First-principles data

[Boltzmann equation in r²SCAN] Pb2PtO6 (space group Pnnm), temperature: 300: mean fractional phonon linewidth at T = 300 K from r²SCAN Boltzmann transport calculations = 1.60 %, coherence fraction κC/(κP + κC) at 300 K from r2SCAN BTE calculations = 4.00 %
[r2SCAN meta-GGA] rhombohedral Ti5Si (space group R32): compression modulus = 129 GPa
[r2SCAN meta-GGA] tetragonal TlNa4 (space group I4/m): crystallographic density Dx = 3.24 g/cc, decomposition energy (negative if stable) = 4 meV atom⁻¹, cohesive energy Ec = 1.36 eV per atom, electronic DOS g(EF) = 0.43 per eV per atom
[r2SCAN meta-GGA] orthorhombic AuCuS (space group Cmcm): magnetic moment = 0.00 μ_B/atom
[r2SCAN meta-GGA] monoclinic Zr3Ca2O8 (space group C2/m) (remark: without LO-TO splitting): ω_max(Γ) = 644 cm⁻¹
[r2SCAN meta-GGA] monoclinic Cr2NiS4 (space group C2/m): average volume per atom = 16.1 Å³ per atom
[linear response in r²SCAN] hexagonal Cu3Pm (space group P6_3/mmc): electron-phonon coupling constant = 0.64
[r2SCAN meta-GGA] orthorhombic VNbP(210) (space group Pnma): work function Φ = 4.31 eV
[r²SCAN+rVV10] tetragonal AlHf4Si(211) (space group I422): surface energy σ = 2.33 J/m^2
[r²SCAN+U] ilmenite-type PbCaO3 (space group R-3): Raman shift of the strongest line above 50 cm⁻¹ = 553 cm⁻¹, differential Raman cross-section per unit volume of the most intense peak above 50 cm⁻¹ = 934.6 10⁻⁹ per cm and steradian, total Raman scattering efficiency above 50 cm⁻¹ (excluding LO modes) = 1554.0 10⁻⁹ per cm and steradian, area of the dominant Raman line normalised to that of the whole spectrum = 60 %, maximum zone-center phonon frequency without the nonanalytic correction = 553 cm⁻¹
[Boltzmann equation in r²SCAN] monoclinic Al2Mg2CaN4 (space group Cm): coherence fraction κC/(κP + κC) at 300 K from r2SCAN BTE calculations = 1.99 %, κL,max/κL,min at 300 K (r2SCAN, BTE) = 1.75, lattice contribution to the thermal conductivity along the least conducting axis at 300 K, calculated by solving the BTE with the r²SCAN functional = 10.08 W m⁻¹ K⁻¹, mean fractional phonon linewidth at T = 300 K from r²SCAN Boltzmann transport calculations = 1.00 %, average lattice thermal conductivity at 300 K from the Boltzmann transport equation with r2SCAN = 13.17 W m⁻¹ K⁻¹, r²SCAN κl,avg at T = 300 K and grain size d = 20 nm = 5.51 W m⁻¹ K⁻¹
[the free ion's multiplets] rhombohedral NdBa2SbO6 (space group R-3): 300 K effective moment of the f-block ion in the free-ion limit = 3.7 μ_B
[strained cells' levels (r²SCAN, without spin-orbit coupling)] tetragonal In3ScS6 (space group I4_1/amd), temperature: 900, bands: hse06, carriers: holes, doping: 19: deformation potential constant for holes = 2.3 eV
[r²SCAN+U+rVV10] K2TiF6 (space group P-3m1), (10-12) surface: surface energy σ = 0.33 J/m^2
[perturbation theory (r²SCAN)] hexagonal Ga4TeSe3 (space group P6_3mc): electronic relative permittivity εel provided to AMSET = 7.4
[Boltzmann equation in r²SCAN] monoclinic Cd3Te2S (space group Cc), temperature: 300: average lattice thermal conductivity at 300 K from the Boltzmann transport equation with r2SCAN = 3.65 W m⁻¹ K⁻¹, lattice contribution to the thermal conductivity along the least conducting axis at 300 K, calculated by solving the BTE with the r²SCAN functional = 3.47 W m⁻¹ K⁻¹, κL,max/κL,min at 300 K (r2SCAN, BTE) = 1.12, mean fractional phonon linewidth at T = 300 K from r²SCAN Boltzmann transport calculations = 2.06 %, coherence fraction κC/(κP + κC) at 300 K from r2SCAN BTE calculations = 2.96 %